First-principles data

When the reaction Ti(C2H5)I3* + H* → TiI3* + C2H6* on Al-terminated Al3Ti(110) is calculated with rev-vdW-DF2 (remark: this method puts whole depositions too far uphill), the reaction energy relative to isolated adsorbed species, without coadsorbate interactions is -0.47 eV. When the polar dissociation of an isolated IrO2I2 molecule to IrO2I⁺ and I⁻ by electron impact is calculated with CCSD(T)//ωB97X-D3(BJ) (remark: not checked against measurements; some of this molecule's thresholds have a large triples correction), the thermodynamic threshold energy at 0 K is 7.03 eV. When CN_ad → Cad + N_ad on Co/Si-terminated CoSi(100) is calculated with harmonic transition-state theory on RPBE//rev-vdW-DF2, the log10 of the forward rate coefficient in s⁻¹ at 200 °C is -13.9, the log10 of the forward rate coefficient in s⁻¹ at 300 °C is -9.3 and the log10 of the forward rate coefficient in s⁻¹ at 400 °C is -6.0. When an ordered monolayer of the phosphonic acid C7H9O3P (R-PO(OH)2 → RPO3H* + H*, R = benzyl, H* on a surface anion) on bare (111) surface of Cu2O (3.23 molecules/nm², 1 per cell) is calculated with BEEF-vdW on rev-vdW-DF2 geometries (remark: this kind of calculation missed its lab check; such changes were mostly too negative; a non-stoichiometric surface may be more stable; includes a rearrangement of the surface), the ΔΦ (vacuum level shift, no band bending) is -0.89 eV. We ran ωB97M-V/SMD//B3LYP-D4 on Si–O bond cleavage by HF in the low-k organosilicate cluster model Si(CH3)3-OSiH3 in aqueous solution (3 added explicit waters, c(etchant) = 1 mol/L, along the associative path) (remark: this method missed its lab check) and found that its largest free energy barrier at 25 °C measured from the reactants or any preceding minimum is 106.4 kJ/mol, its lg(k/s⁻¹) per bond from Eyring theory at 25 °C and c(etchant) = 1 mol/L is -5.8 and its common logarithm of the per-bond second-order rate constant k2 in L mol⁻¹ s⁻¹ (Eyring theory, 25 °C, infinite dilution) is -5.8. When a Si atom (in C3H9Si; bonded to 3 C, and to O of the surface) of the adsorbed product of the step SiMe3(NMe2) → SiMe3* + NMe2* on O(2×2)/Ru(0001) surface with hcp-site O at 1/4 ML coverage (adsorption density 0.99 nm⁻²) is calculated with PBEsol ΔSCF on r2SCAN+rVV10 geometries (remark: its lab check passed, but had no case like this; the product may have lower forms), the Si 2p3/2 core-electron binding energy (CEBE) from EF on a scale anchored to one measured line is 100.67 eV. When an O atom (neighbours Ga at 1.84 Å (which has 4 O), In at 2.13 Å (5 O), In at 2.23 Å (5 O); 2.42 Å from the defect) at interstitial H (charge -1; as H on metal; nearest metals In at 1.9 Å, In at 2.0 Å, In at 2.4 Å, Ga at 2.7 Å and Ga at 3.2 Å) in non-crystalline In-Ga oxide of metal composition In:Ga = 2:1 is calculated with HSE06 on r2SCAN geometries (remark: such values missed their lab check; a learned potential made the glass; usually not the lowest form at this charge), the ¹⁷O C_Q is 5.13 MHz and the asymmetry parameter of the nuclear quadrupole interaction is 0.47. When intact In–O bond near the amorphous Al2O3/amorphous In3GaZn2O8 interface (1.7 Å into the amorphous In3GaZn2O8 from interface 1, total charge 0, reaction: In-O + H2 → In-H + H-O) is calculated with r2SCAN+rVV10 (remark: one path at one site in one model; may include a change elsewhere in the stack; the end is hardly a minimum; not checked against measurements), the Ea,rev is 0.01 eV and the energy of the final state relative to the initial state is 0.50 eV. When surface-bound Al(2,4-pentanedionate)I2 on CoAl (110), Al/Co-terminated (acac: acetylacetonate) is calculated with r2SCAN+rVV10//rev-vdW-DF2 (remark: the same calculation in rev-vdW-DF2 missed its lab check; an adsorbate has partly split; some starts fell apart, so it may be short-lived; the slab's lower magnetic state isn't used), the ΔE_ads (negative for stable adsorption) is -3.74 eV and the formation energy relative to Al(s), CH4(g), H2O(g), HI(g) and H2(g) is -1.87 eV. We ran DD-RSH-CAM on a copper dopant on an arsenic site in As2Se3 (space group C2/m, no. 12) (at the 4i position with 6 Se nearest neighbours at 2.68 Å on average) (remark: less sure for a partly filled d or f shell; a charge may not be stable; this method missed its lab check) and found that its double acceptor level (2−/−) above Ev is 0.84 eV and its double acceptor level (2−/−) below Ec is 0.09 eV. We ran HSE06-D3(BJ)//r2SCAN+rVV10 on the reaction Cu(NH3)2* + 2 Cl* → Cu vacancy + CuCl2(NH3)2(g) at a top Cu atom (originally bonded to 4 Cl) on CuCl2(001) (1.67 nm² cell) (remark: not checked against measurements; a lower magnetic state may exist; a state may be metastable; its electronic state is in doubt) and found that its E_des(etch product) is 2.04 eV. We ran r2SCAN-D4//ωB97X-D3(BJ) on GeF4⁻ formation from gaseous GeF4(PH3) by electron-induced dipolar dissociation with loss of PH3⁺ (remark: not checked against measurements) and found that its thermodynamic threshold energy at 0 K is 8.28 eV. When one CH4 molecule in OSG network (SiCOH) of composition Si22C22O33H66 with as many CH3 groups as silicon atoms (at the migration bottleneck of one glass model, centred 1.76 Å from the nearest atom before gas insertion, tightest contact 2.08 Å from guest H to host H) is calculated with transition-state theory on r2SCAN+rVV10 (remark: not checked against measurements; the glass is a bond-switching model; the gas only turns or shifts at the saddle; a lower path may be missing; the top is approximate, as no saddle converged; uncertain by an order of magnitude or more; a real film may be far more permeable), the log10 P at 25 °C for that cell (dilute-gas permeability P in mol/(m·s·Pa)) is -24.9, the log10 P at 200 °C for that cell (dilute-gas permeability P in mol/(m·s·Pa)) is -21.2 and the log10 P at 400 °C for that cell (dilute-gas permeability P in mol/(m·s·Pa)) is -19.1. When a free-standing 0.4 nm thick (111) film of ZrN (space group Fm-3m) (3 atomic layers, both faces Zr-terminated) is calculated with RPBE on rescaled r2SCAN geometries (remark: not checked against measurements), the E − E_bulk per atom (0 K, μ of excess atoms set to that of metallic Zr) is 0.611 eV per atom and the excess energy normalised by nominal surface area (T = 0 K, extra atoms referred to zirconium metal) is 1.59 J/m2. We ran HSE06 (partly with r2SCAN force constants) + T-matrix and Boltzmann transport on manganese on a lattice site in cubic diamond (C) (charge state +1, 2 unpaired electrons, free-carrier scattering neglected, defect concentration 1 × 10²⁰ cm⁻³) (remark: the same calculation in r2SCAN missed its lab check on dopants that give free carriers; leaves out scattering by the defect's spin or reorientation; from a small supercell, whose images affect the defect strongly) and found that its thermal conductivity (lattice part, 200 K) is 1030 W/m-K, its thermal conductivity (lattice part, 400 K) is 548 W/m-K and its thermal conductivity (lattice part, 600 K) is 472 W/m-K. We ran a collision-limit estimate on CCSD(T)//PBE0-D3(BJ) on the gas-phase reaction Se(SiMe3)2 → Se(SiMe3) + SiMe3 (remark: not checked against measurements) and found that its maximum possible log10 k∞ at 200 °C, k∞ in s⁻¹ is -18.9, its maximum possible log10 k∞ at 300 °C, k∞ in s⁻¹ is -12.2 and its maximum possible log10 k∞ at 400 °C, k∞ in s⁻¹ is -7.5. When carbon on a lattice site adjacent to interstitial nitrogen in diamond cubic Si (minimum-energy configuration at every charge state) is calculated with DFT-HSE06, the ε(0/-1) − E_VBM at ΔV/V = -1.5% (hydrostatic) is 1.026 eV, the ε(0/-1) − E_VBM at ΔV/V = +1.5% (hydrostatic) is 0.931 eV, the Fermi level above EV at which the stable charge state changes between 0 and -1, for the lowest-energy defect orientation at -1% strain under uniaxial stress along [110] is 1.014 eV and the Fermi level above EV at which the stable charge state changes between 0 and -1, for the lowest-energy defect orientation at +1% strain under uniaxial stress along [110] is 0.914 eV. We ran B3LYP-D4/C-PCM on transition state 1 in the aqueous-phase W–O scission of the WO3 model cluster WO2(OH)-OWO2OH by HF (3 further explicit waters, etchant at 1 mol/L, a path on which the metal first binds the new group; at this point: W-F forms) and found that its d(W–O) for the bond to the leaving group is 1.849 Å, its imaginary frequency magnitude is 50 cm⁻¹, its forming W–F bond distance is 3.010 Å and its attack angle relative to the bond to the leaving group is 77 deg. We ran detailed balance with unit sticking on optB88-vdW//rev-vdW-DF2 on CH3NC(CH3)NCO/Cu(111) (remark: the same calculation in rev-vdW-DF2 missed its lab check on binding energies) and found that its desorption rate constant at 200 °C, log10(k/s⁻¹) is 5.4, its desorption rate constant at 300 °C, log10(k/s⁻¹) is 7.7 and its desorption rate constant at 400 °C, log10(k/s⁻¹) is 9.2. When an In atom (neighbours O at 2.09, 2.11, 2.15, 2.17 and 2.34 Å; nearest metal Ga at 3.04 Å; 4.83 Å from the defect) at an O vacancy holding two H (charge +1; as H2; the missing O was bonded to 1 In, 1 Ga and 1 Zn; nearest metals Ga at 2.0 Å, Zn at 2.0 Å, In at 2.9 Å, Ga at 3.1 Å and Ga at 3.2 Å) in amorphous 1:2:1 indium-gallium-zinc oxide is calculated with DFT-r2SCAN (remark: not checked against measurements; a learned potential made the glass; this method's Ga and In couplings were 30 to 70% too small in two measured radicals; the isotropic part lacks core polarization; this form is never the stable one in HSE06), the isotropic hyperfine constant A_iso of ¹¹⁵In is 115 MHz, the weakest principal hyperfine coupling to the indium-115 nucleus is 114 MHz, the ¹¹⁵In HFCC (intermediate-magnitude principal component) is 115 MHz and the strongest principal hyperfine coupling to the indium-115 nucleus is 117 MHz. We ran DD-r2SCAN on an yttrium dopant on a silicon site in alpha-quartz SiO2 (space group P3221, no. 154) (minimum-energy configuration at every charge state) (remark: not checked against measurements) and found that its trace of the relaxation volume tensor for q = -1, EF at the VBM is 32.0 Å^3, its defect relaxation volume in charge state -1 at EF = E_CBM is 11.3 Å^3, its ∂E^f/∂ε_biax, (001) plane, tensile ε > 0, q = -1, EF = VBM is -141 meV/%, its strain derivative of the defect formation energy for uniaxial stress along [100] (tensile strain positive), charge state -1, EF at the VBM, minimum over defect orientations is -104 meV/% and its max ∂E_form/∂ε for [100] uniaxial stress, tension positive, maximum taken over orientations, charge state q = -1, εF = VBM is 27 meV/%. When an N dangling bond (back-bonded to two Si) near the nitrided SiO2/Si(110) interface (0.2 Å on the silicon side of interface no. 2) is calculated with DFT-HSE06 (remark: one site in one model; one charge is only metastable; the defect moves or rebonds away from this site; this method failed its lab check; includes rebonding), the vertical charge transition level above the Si VBM (charge -1 → 0) is -0.05 eV and the mass-weighted structural difference between the equilibrium geometries in charge states 0 and -1 is 10.3 amu^½ Å. We ran r2SCAN+rVV10//rev-vdW-DF2 on the surface reaction CHCHCHCHCH(ads) + O(ads) → CHCHCCHCH(ads) + OH(ads) on Mo(110) (remark: not checked against measurements) and found that its reaction energy relative to isolated adsorbed species, without coadsorbate interactions is 0.64 eV. When interstitial Na in h-BN (space group P63/mmc) is calculated with DFT-HSE06 (remark: a lower state may be missing; this method missed its lab check on levels), the free-to-bound emission linewidth at 300 K (hole capture in charge state 0) is 0.67 eV. We ran PBE0-D3(BJ) on the gas-phase reaction GaH2(NEtMe) → GaH3 + MeN=CHMe (remark: not checked against measurements) and found that its reaction enthalpy change, ΔH_rxn (298 K) is 132.6 kJ/mol and its entropy change of the reaction at 298 K and 1 bar is 148 J/(mol K). When one nitrogen atom introduced into the amorphous WSi2 structure (in one cell, at the highest saddle of the easiest endless path, with nearby atoms Si 1.79, Si 1.85, Si 1.99, W 2.35 Å away, without zero-point energy) is calculated with PBEsol on rescaled r2SCAN geometries (remark: not checked against measurements; for H in metallic glasses such barriers are mostly above the measured ones; a learned potential made the glass), the Ea,perm (per atom, vs. N2 gas) is 0.95 eV and the diffusion energy barrier is 1.56 eV. We ran r2SCAN + a Boltzmann size-effect model on OsAl (space group Pm-3m) (averaged over orientations, single crystal with fully diffuse surfaces) (remark: not checked against measurements; its bulk resistivity comes from a calculation that missed its lab check) and found that its square-wire resistivity at 295 K and 5 nm linewidth is 17.8 μΩ·cm, its square-wire resistivity at 295 K and 10 nm linewidth is 12.0 μΩ·cm, its square-wire resistivity at 295 K and 20 nm linewidth is 9.09 μΩ·cm and its square-wire resistivity at 295 K and 50 nm linewidth is 7.43 μΩ·cm. We ran HSE06 on r2SCAN+rVV10 geometries on Si-doped t-HfO2 (P42/nmc, 6.25% Si on cation sites) (coherent with the (111) plane of the polar phase at 0% biaxial strain, in its own most stable orientation, one SQS supercell (Hf30Si2O64)) (remark: not checked against measurements; the tetragonal cell is distorted, and is tetragonal only on average) and found that its calculated bandgap (counting any defect levels) is 6.28 eV. We ran r2SCAN + Boltzmann transport on NiAs-type PtBi (space group P63/mmc) (remark: this method missed its lab check) and found that its ρa(373 K), phonon-limited is 13.0 μΩ·cm, its c-axis phonon-limited resistivity at 373 K is 19.1 μΩ·cm and its direction-averaged phonon-limited resistivity at 373 K is 14.5 μΩ·cm. When the lithium–vanadium neutral-atom pair in isolation (lowest electronic state located, positive if the negative end points away from V) is calculated with scalar-relativistic r2SCAN, the dipole moment with the atoms 1.3 Å apart is -2.76 D, the dipole moment with the atoms 1.4 Å apart is -2.16 D, the dipole moment with the atoms 1.5 Å apart is -1.66 D, the dipole moment with the atoms 1.6 Å apart is -1.27 D, the dipole moment with the atoms 1.8 Å apart is -1.85 D and the dipole moment with the atoms 2 Å apart is -2.11 D. When CH3CH2CH on Al-terminated RuAl(100) is calculated with rev-vdW-DF2, the Bader charge on the adsorbate (net) is -1.40 e, the work function change upon adsorption at one adsorbate per 1.07 nm² is 0.39 eV and the largest harmonic frequency of the adsorbed species is 2988 cm⁻¹. When a free-standing 2.41 nm thick (0001) film of WC (space group P-6m2) (17 atomic layers, both faces W-terminated, 300 K, current along [11-20]) is calculated with PBEsol on rescaled r2SCAN geometries (remark: not checked against measurements), the conductance per unit width in the ballistic limit (Fermi energy shifted by -0.2 eV) is 13.9 G₀/nm, the conductance per unit width in the ballistic limit (Fermi energy shifted by -0.1 eV) is 11.7 G₀/nm, the conductance per unit width in the ballistic limit (Fermi energy shifted by +0.1 eV) is 9.96 G₀/nm and the conductance per unit width in the ballistic limit (Fermi energy shifted by +0.2 eV) is 8.65 G₀/nm.